Computed values

Formula  Space group  Case  Functional  Remark  Result
cubic RhAl  No. 221  random substitution of aluminum by copper, Al-site fraction 12%, overall site fraction 6.1/100  LDA on PBEsol geometries  -  g(E_F), electronic density of states per atom at the Fermi level 0.21 states/(eV atom)
cubic AlSb  -  Sn_Sb center, net charge -1 per defect, number density 1 x 10^20/cm^3, scattering by free charge carriers excluded  PBEsol (partly with r2SCAN force constants) + T-matrix and Boltzmann transport  the same calculation in r2SCAN missed its lab check on dopants that give free carriers; the defect's scattering is probably a little low; the change in the bonds probably reaches beyond the atoms calculated  mean phonon-defect scattering rate at 0.5 THz (force-constant perturbation only) 0.0079 ns⁻¹; mean phonon-defect scattering rate at 1 THz (force-constant perturbation only) 0.16 ns⁻¹; mean phonon-defect scattering rate at 1.5 THz (force-constant perturbation only) 8.0 ns⁻¹; mean phonon-defect scattering rate at 2 THz (force-constant perturbation only) 21 ns⁻¹; mean phonon-defect scattering rate at 3 THz (force-constant perturbation only) 4.9 ns⁻¹
amorphous Si3N4 film surface with NH2 and NH site densities of 4.3 and 4.3 nm⁻², respectively  -  reaction [C2H2N3]* + HfCp(NMe2)3 → NMe2* + [C2H2N3]Hf(C5H5)(NMe2)2 (HfCp(NMe2)3 = (cyclopentadienyl)tris(dimethylamido)hafnium) at a full inhibitor layer of 1,2,4-triazole (bound by triazole + NH2* → C2H2N3* + NH3; 3.4 per nm²), less one molecule per cell,, surface cell area 1.16 nm², p = 10 Pa  transition-state theory on rev-vdW-DF2//r2SCAN+rVV10  not checked against measurements; a lower path may exist; its edge-sharing tetrahedra may be unusually reactive; one patch of a glass that a learned potential made; the slab has a lower form; with estimated vibrations  log10 of the first-order rate constant for reaction of the adsorbed species, in s⁻¹, at 250 °C -13.2
In-Ga-Zn oxide (amorphous, 5:1:6 metal atomic ratio)  -  O atom (bonded to 1 In, 1 Ga and 2 Zn; 2.84 Å from the defect) at an O vacancy holding one H (charge -1; as H on metal; the missing O was bonded to 1 In, 1 Ga and 2 Zn; nearest metals Zn at 1.9 Å, Ga at 1.9 Å, In at 2.2 Å, Zn at 2.3 Å and Zn at 3.4 Å)  r2SCAN  such values missed their lab check; a learned potential made the glass; it may ionize in a larger cell; metals trap two of the electrons, and in HSE06 such forms are almost never as stable as charge +1  C_Q(¹⁷O) 4.24 MHz; quadrupolar asymmetry parameter η_Q 0.57
AlN(0001), with NH2 on three in four of the top Al atoms and NH3 on the rest  -  reaction N-H* + Hf(MeCp)2Me(OMe) → N-Hf(MeCp)2(OMe)* + CH4 (Hf(MeCp)2Me(OMe) = methoxo(methyl)bis(methylcyclopentadienyl)hafnium), 1.00 nm² cell  optB88-vdW//r2SCAN+rVV10  r2SCAN+rVV10 missed its lab check on barriers; an approximate top, which may be no true saddle; the polar slab has an unscreened field; the saddle may be that of another motion  reaction barrier from the adsorbed state 2.15 eV; TS energy relative to separated reactants 1.11 eV
cubic W  No. 229  unsupported (110) film with a thickness of 4.04 nm, made, thickness of 18 atomic planes  PBEsol + non-self-consistent spin-orbit coupling on rescaled r2SCAN geometries  -  g(E_F), electronic density of states per atom at the Fermi level 0.485 states/(eV atom)
gas-phase reaction Mn(thd)2 → Mn(thd) + thd  -  thd: 2,2,6,6-tetramethyl-3,5-heptanedionato  a collision-limit estimate on PBE0-D3(BJ)  not checked against measurements  log10 of an upper bound on the high-pressure rate constant in s⁻¹ at 200 °C -27.1; log10 of an upper bound on the high-pressure rate constant in s⁻¹ at 300 °C -18.6; log10 of an upper bound on the high-pressure rate constant in s⁻¹ at 400 °C -12.6
the reaction Al(CH3)2* + RhCl(CO)2* → Al(CH3)2Cl* + Rh(CO)2* on Rh(111)  -  -  RPBE//rev-vdW-DF2  -  ΔE‡ from the separately adsorbed reactants 0.29 eV
melt-quenched amorphous InGaZnO4 (quench rate 3 K/ps)  -  Zn atom (bonded to 5 O at 1.99 to 2.20 Å), defect-free, melt-quenched sample 1  HSE06 on r2SCAN geometries  such values missed their lab check; a learned potential made the glass  ⁶⁷Zn quadrupole coupling constant (C_Q) -12.6 MHz
bare Ru(0001)  -  reaction Ru(tmm)(CO)3 → Ru(tmm)(CO)2* + CO* (Ru(tmm)(CO)3 = tricarbonyl(trimethylenemethane)ruthenium) at a full inhibitor layer of 3-hexyne (bound by hexyne → C6H9* + ½ H2; 3.2 per nm²), 1.57 nm² cell, gas at 10 Pa  transition-state theory on optB88-vdW//r2SCAN+rVV10  not checked against measurements; with estimated vibrations  log10 of the first-order rate constant for reaction of the adsorbed species, in s⁻¹, at 250 °C -5.2
CH2NCH* → CH2* + HCN* on the Ni/Si-terminated NiSi(010) surface (b < a < c)  -  -  harmonic transition-state theory on rev-vdW-DF2  this method missed its lab check on barriers  log10 k_f(200 °C) in s⁻¹ 0.8; log10 k_f(300 °C) in s⁻¹ 3.2; log10 k_f(400 °C) in s⁻¹ 4.8; log₁₀(k_−1/s⁻¹), reverse step, per site with θ = 1 for each reacting adsorbate, T = 300 °C 0.0
an adlayer of N(CH3)2 on Sc/Si-terminated ScSi(010) (axes c < a < b)  -  1.16 nm² cell  rev-vdW-DF2  -  Φ(θ = 3.4 nm⁻²) 3.12 eV; q_Bader per adsorbate (average, 3.4 nm⁻²) -0.75 e; Φ(θ = 5.2 nm⁻²) 3.65 eV; q_Bader per adsorbate (average, 5.2 nm⁻²) -0.60 e